Simulation summary

single Ti adatom on clean GaAs(110)
functional: r2SCAN+rVV10
remark: the adatom is metastable, as it's lower once it enters or rearranges the surface; it lies within the top layers, so is no ordinary adatom; functionals disagree on its spin
distance to the nearest Ga atom (at its lowest site): 2.56 Å
height above the clean surface's outermost atom (at its lowest site): -0.25 Å
Bader charge (at its lowest site): 1.25 e
magnitude of its Hirshfeld spin moment (at its lowest site): 1.42 μB

thermal ALD process for TiN with Ti(CH₃)Cl₃ as the first precursor and N₂H₄ as the second reactant on N- and Ti-co-terminated TiN(100), doses: 10 Pa for 2 s then 100 Pa for 10 s, with 5 s purges
functional: a mean-field microkinetic model on rev-vdW-DF2 (worse than guessing on published processes)
remark: this model missed its lab check; the model lacks some of a nitride's states, so a lack of growth may be false; growth from the precursor alone may be false; the model has no sink for the precursor's carbon, so any that stays limits growth; by-products leave only because the model's crowding weakens their binding; self-limited growth
net N growth per cycle (400 °C): 1.4 atoms/nm²
net Ti growth per cycle (400 °C): 1.4 atoms/nm²

second intermediate in the aqueous cleavage of the Al-N bond of Al(OH)2(H2O)-NHAl(OH)2(H2O) (a cluster model of AlN) by oxalic acid, 3 further explicit waters, etchant at 1 mol/L, a path on which the metal first binds the new group; at this point: with the bond whole and a new group other than water on the metal
functional: B3LYP-D4/C-PCM
Al-N distance (bond to the leaving group): 1.973 Å

h-BN in P63/mmc, Be on B's site next to Si on B's site, at the measured lattice, charge -1, spin 1/2, about C1 symmetry, nucleus: N with 3 B at 1.44 to 1.45 Å, 3.17 Å from the atom with the most spin
functional: r2SCAN on HSE06 geometries
remark: this charge is never the stable one
quadrupole coupling eQVzz/h of ¹⁴N: -0.16 MHz
net spin on the atom (in its Voronoi cell): 0.065 electrons

amorphous 1:3:6 indium-gallium-zinc oxide, Ga atom (bonded to 4 O at 1.83 to 1.87 Å), quenched, defect-free, sample ID 8
functional: LAK on r2SCAN geometries
remark: such values missed their lab check; a learned potential made the glass
quadrupole coupling C_Q of ⁷¹Ga: 14.0 MHz

Ga on Si's site near the interface of amorphous SiO2 on amorphous InGaZnO4, 1.0 Å into the amorphous SiO2 from interface 2, at a site bonded to 4 O
functional: HSE06
remark: one site in one model; a metastable level; this method missed its lab check
transition level above valence band of amorphous InGaZnO4 (0/-1): 0.64 eV
transition level below conduction band of amorphous InGaZnO4 (0/-1): 1.98 eV
transition level above valence band of amorphous SiO2 (0/-1): 1.73 eV
transition level below conduction band of amorphous SiO2 (0/-1): 5.74 eV

amorphous HfO₂ with 6.7 OH/nm² after adsorption of 1.7 HCl/nm², reaction HCl(g) → HCl(surface, split or whole), 1.20 nm^2 surface supercell
functional: r2SCAN+rVV10
remark: not checked against measurements; a rebuilt layer, which a real surface needn't reach; one patch of a glass that a learned potential made
mean reaction energy (from zero up to this coverage): -1.67 eV
mean reaction energy (from 0.8 per nm² up to this coverage): -1.45 eV

the gas-phase dissociative electron attachment e⁻ + As(NH2)(NHtBu)2 → As(NH2)(NHtBu)⁻ + NHtBu
functional: B2GP-PLYP-D3(BJ)//ωB97X-D3(BJ)
remark: not checked against measurements
thermochemical threshold energy at 0 K: 2.07 eV

MgZnO₂ in space group Pmc2₁ doped to 2.6×10²¹ cm⁻³ with W on the Mg sublattice (12.5% of sites), ordered alloy, periodically repeated neutral dopants, lattice constants fixed at the undoped r2SCAN values, no SOC
functional: r2SCAN
remark: not checked against measurements; the host is distorted throughout the cell
shift of the valence band edge on doping (aligned at the host's cores): -0.072 eV
spectral weight kept by the valence band edge: 59 %
share of the valence band edge on W: 0.3 %
spin splitting of the valence band edge (minority minus majority): 0.022 eV

clean Al(110) + 4.4 Br/nm², recoil ejection of AlBr from the surface, whole AlBr group kicked away from the surface along its normal, ligands shared with neighbours included, 7 Al-Al and 1 Br-Al surface bonds, Al 2.40 Å below the topmost atom, 0.90 nm² slab cell at 0 K, single trajectory, 2.917 eV recoil
functional: r2SCAN molecular dynamics
magnetic moment within the AlBr's atomic spheres (at 280.56 fs): 0.00 μB

OH-terminated m-ZrO₂(1̄11) (4.5 bridging OH nm⁻²), C atom (bonded to 2 H, O and C) of intact adsorbed BuOH, areal coverage of 0.75 per square nanometer
functional: r2SCAN ΔSCF on r2SCAN+rVV10 geometries
remark: not checked against measurements; a bond of the surface opens
core-level C 1s binding-energy shift (relative to C bonded to 2 H, O and C in gaseous BuOH): -0.98 eV
initial-state part of the C 1s shift (relative to C bonded to 2 H, O and C in gaseous BuOH): 0.50 eV
final-state (screening) part of the C 1s shift (relative to C bonded to 2 H, O and C in gaseous BuOH): -1.48 eV

surface reaction SiH₂Cl₂* → SiHCl₂* + H* on silicon-terminated NbSi₂(101̄2) precovered with 7.8 CH₃/nm², cell cross-section 1.53 nm^2
functional: harmonic transition-state theory on rev-vdW-DF2
remark: this method missed its lab check on clean surfaces' barriers; the surface itself rearranges; it may split as it lands; the layer rearranges into a higher form than its reference, and a lower one may exist; may include a further rebuilding of the surface; the barrier may be far too high, as the top wasn't joined to the reactant; no saddle, as the path falls straight to the products
log10 of the forward rate constant in s⁻¹ (200 °C): 3.8
log10 of the forward rate constant in s⁻¹ (300 °C): 5.0
log10 of the forward rate constant in s⁻¹ (400 °C): 5.8